Computed values

Within r2SCAN, Ag5HgSbO6 (P-31c) is found to have a cell volume per atom of 14.5 Å3/atom.
Within r²SCAN+rVV10, SnH₄ (stannane) (C2/c) is found to have a cell volume per atom of 14.7 Å3/atom.
Within r²SCAN+rVV10, C₁₅H₁₅MnN₅O₄ (P1̄) is found to have a cell volume per atom of 9.4 Å3/atom.
Se₃Ti₂ (C2/m) was studied in r2SCAN, where its cell volume per atom equals 20.6 Å3/atom.